| Crystal | Case | Theory | Result |
|---|---|---|---|
| AlN(0001), with NH2 on three in four of the top Al atoms and NH3 on the rest, then modified (NH2 replaced by Cl: 1.0 per nm²) | recoil ejection of Cl from the surface, kick along the outward normal to the Cl atom, which has 1 Cl-Al bond to the surface and lies 0.22 Å below the highest atom, 1.00 nm² cell at 0 K, one trajectory after a recoil of 6.736 eV | r²SCAN molecular dynamics | site-projected magnetic moment of the Cl (atomic spheres) at 8.78 fs 0.00 Bohr magnetons; site-projected magnetic moment of the Cl (atomic spheres) at 17.78 fs 0.00 Bohr magnetons; site-projected magnetic moment of the Cl (atomic spheres) at 26.78 fs 0.00 Bohr magnetons; site-projected magnetic moment of the Cl (atomic spheres) at 37.28 fs 0.00 Bohr magnetons; site-projected magnetic moment of the Cl (atomic spheres) at 46.28 fs 0.00 Bohr magnetons; site-projected magnetic moment of the Cl (atomic spheres) at 58.28 fs 0.00 Bohr magnetons |
| monolayer MoS2 with 2.9 Cl per nm² added | recoil ejection of Cl from the surface, 4.789 eV primary knock-on atom Cl, 4.29 Å deeper than the outermost atom, 2 Cl–Mo bonds to the slab, directed along the normal toward vacuum, 1.40 nm² cell, 0 K, one simulation | r²SCAN molecular dynamics | site-projected magnetic moment of the Cl (atomic spheres) at 125.3 fs 0.40 Bohr magnetons; site-projected magnetic moment of the Cl (atomic spheres) at 159.27 fs 0.50 Bohr magnetons; site-projected magnetic moment of the Cl (atomic spheres) at 193.25 fs 0.56 Bohr magnetons; site-projected magnetic moment of the Cl (atomic spheres) at 227.22 fs 0.60 Bohr magnetons; site-projected magnetic moment of the Cl (atomic spheres) at 265.44 fs 0.59 Bohr magnetons; site-projected magnetic moment of the Cl (atomic spheres) at 307.9 fs 0.57 Bohr magnetons |
| (110)-oriented copper with 16.7 × 10¹⁴ chlorine atoms/cm² added to its bare surface | recoil ejection of Cl from the surface, 5.866 eV primary knock-on atom Cl, 2.61 Å deeper than the outermost atom, 2 Cl–Cu bonds to the slab, directed along the normal toward vacuum, 0.72 nm² cell, 0 K, one simulation | r²SCAN molecular dynamics | site-projected magnetic moment of the Cl (atomic spheres) at 9.37 fs 0.00 Bohr magnetons; site-projected magnetic moment of the Cl (atomic spheres) at 19.5 fs 0.00 Bohr magnetons; site-projected magnetic moment of the Cl (atomic spheres) at 29.69 fs 0.00 Bohr magnetons; site-projected magnetic moment of the Cl (atomic spheres) at 40.27 fs 0.00 Bohr magnetons; site-projected magnetic moment of the Cl (atomic spheres) at 49.9 fs 0.00 Bohr magnetons; site-projected magnetic moment of the Cl (atomic spheres) at 62.9 fs 0.00 Bohr magnetons |